First-principles data

At the GGA-PBE level, nickel indium antimonide (Ni4In7Sb) in R3m (biaxial ε∥ = -1.2%, (0001) plane) shows a density of states within about 0.4 eV of the Fermi energy of 0.440 states/eV per atom, a strain energy Es of 2.345 meV atom⁻¹ and an average in-plane normal stress (+ tensile, − compressive) of -1.570 GPa.
At the rev-vdW-DF2 level, In2Al4N5Sb in P3m1 (at 3 GPa) shows a unit cell dimension a of 3.176 Å, a lattice constant c of 19.31 Å, a density of 5.210 g/cm³, a nearest-neighbor distance averaged over all atoms of 2.013 Å, a smallest first-neighbour distance of indium of 2.060 Å and a maximum first-shell In–neighbour separation r_max of 2.252 Å.
According to MACE-MPA-0 (machine-learned potential), scandium indium oxide (ScInO3) in R-3 (biaxial ε∥ = +1%, (0001) plane) has a strain energy Es of 2.552 meV atom⁻¹ and an average in-plane normal stress (+ tensile, − compressive) of 2.998 GPa.
According to LDA (VWN), RbVBr3 in P63/mmc has a net spin moment of 0.60 μ_B/atom.
According to r²SCAN, titanium vanadium tantalum carbide (Ti2VTa2C5) in R-3m has a density of states within about 0.2 eV of the Fermi energy of 0.323 states/eV per atom.
According to PET-OMat-S+D3(BJ) (machine-learned potential), hexagonal La2O3 in P-3m1 has a lowest optical-branch frequency at the BZ center (negative for an imaginary mode) of 100.8 cm-1.
At the GGA-PBE level, NbWCo6 in P-6m2 (+1.2% biaxial strain in the (0001) plane) shows a density of states within about 0.2 eV of the Fermi energy of 0.959 states/eV per atom.
According to r²SCAN, TaV4WC6 in P-6 (-1.6% biaxial strain in the (0001) plane) has a theoretical bandgap energy of 0.00 eV.
According to SevenNet-0 (machine-learned potential), ScTaO2S2 in R-3m has an E_f of -1.74 eV atom⁻¹.
At the rev-vdW-DF2 level, WMo3S4Se4 in Pm ((001) in-plane biaxial strain of +2%, no out-of-plane cell relaxation) shows a theoretical Eg (direct) of 0.902 eV.
According to rVV10, palladium nickel silicide (PdNiSi) in P-62m (biaxial ε∥ = +2%, (11-20) plane) has a theoretical bandgap energy of 0.00 eV.
At the GGA-PBE level, wurtzite CdS in P6_3mc shows an E_f of -0.66 eV atom⁻¹. Experimentally, CdS (P63mc) has a formation enthalpy of -149.4 kJ/mol, or -0.7742 eV/atom (hexagonal, 298 K).
According to GGA-PBE, CSi7 in Amm2 has a density of states within about 0.2 eV of the Fermi energy of 0.085 states/eV per atom.
According to GGA-PBE, Zr3Si3N8 in C2 has a theoretical bandgap energy of 1.53 eV.
At the GGA-PBEsol level, Sn3C2Ge in P6_3mc (biaxial ε∥ = +1.5%, (11-20) plane) shows a theoretical bandgap energy of 0.00 eV.
At the PBEsol+D3(BJ) level, demicheleite-(Cl) (BiSCl) (uniaxial [010] strain of -3%) shows a theoretical Eg (direct) of 1.938 eV. When unstrained BiSCl (SbSI type, Pnma) is measured, the band gap is 1.89 eV.
At the PBE+U level, strontium lead hafnium oxide (SrPbHf2O6) in Pmm2 (remark: doubtful) shows a reciprocal of the direction-averaged inverse hole effective mass of 1.701 m_e.
According to GGA-PBE, hafnium zirconium nitride (HfZr5N6) in P-6m2 (remark: doubtful: it includes the strain energy of another functional's geometry) has an E_f of -1.71 eV atom⁻¹.
According to GGA-PBE, intermetallic WMo3 in Cmmm has an E_f of 0.01 eV atom⁻¹.
According to GGA-PBEsol, tetragonal ZrO2 (biaxial ε∥ = -0.8%, (001) plane) has a unit cell dimension a of 3.558 Å, a lattice constant c of 5.195 Å, a density of 6.222 g/cm³, a nearest-neighbor distance averaged over all atoms of 2.069 Å, a smallest first-neighbour distance of oxygen of 2.069 Å and a maximum first-shell O–neighbour separation r_max of 2.069 Å. In experiments on unstrained ZrO2 (tetragonal, P42/nmc), a = 5.11 Å (face-centred fluorite-type cell) and the density is 6.09 g/cm³ (ceramic, Y2O3-stabilised).
At the GGA-PBE level, intermetallic CoPd in P-6m2 (using the CoCu cell parameters) shows a density of states within about 0.2 eV of the Fermi energy of 0.910 states/eV per atom, an average band velocity magnitude at EF of 3.974 10⁵ m/s, a spin polarization near the Fermi level of -64.04 % and a maximum local spin moment of 1.819 μB. As measured, unstrained CoPd (phase not stated) has an ordered moment of 2 μB (for Co, neutron diffraction).
According to GGA-PBE, tungsten molybdenum nitride (WMo3N4) in Fmm2 has a density of states within about 0.4 eV of the Fermi energy of 0.458 states/eV per atom, a highest zone-center phonon frequency of the computed cell of 606.8 cm-1 and a ΔE vs. C2/m order of -0.845 meV atom⁻¹.
According to GGA-PBE, a nanosheet of Ga2SeS (remark: doubtful) has a VBM depth below vacuum of 5.89 eV.
At the r2SCAN+rVV10 level, MgSiO3 in R3c shows a lowest optical-branch frequency at the BZ center (negative for an imaginary mode) of 283.4 cm-1.
At the GGA-PBEsol level, intermetallic TiCu in Pmma shows a density of states within about 0.2 eV of the Fermi energy of 1.278 states/eV per atom, an average band velocity magnitude at EF of 2.333 10⁵ m/s and a maximum local spin moment of 0.000 μB.
According to HSE06@PBE, strontium hafnium oxide (SrHfO3) in P4mm has a theoretical bandgap energy of 5.58 eV. When SrHfO3 (cubic perovskite, Pm-3m) is measured, the band gap is 6.1 eV.
According to PET-OMat-S (machine-learned potential), magnesium zinc oxide (MgZnO2) in P-4m2 (under +1.8% shear between [110] and [001]) has a lowest optical-branch frequency at the BZ center (negative for an imaginary mode) of 110.3 cm-1.
At the vdW-DF2 level, SnReS3Te in P3m1 shows a density of states within about 0.2 eV of the Fermi energy of 0.531 states/eV per atom.
At the MACE-MPA-0 (machine-learned potential) level, ErS in Fm-3m (+1.2% uniaxial strain along [001]) (remark: not the ground state) shows a strain energy Es of 1.922 meV atom⁻¹ and a uniaxial stress (tension positive) of 2.463 GPa.
At the HSE level, barium titanium vanadium oxide (Ba2TiVO6) in P4/mmm shows a maximum local spin moment of 0.973 μB.
According to GGA-PBEsol, Pb2CuTeO6 in I4/m (biaxial ε∥ = +1%, (001) plane) (remark: doubtful: the gap is so narrow that the bands may be inverted) has an effective mass of electrons of 1.70 m_e.
According to r²SCAN, Cd2SSe in Cm has a smallest first-neighbour distance of sulfur of 2.553 Å and a maximum first-shell S–neighbour separation r_max of 2.575 Å.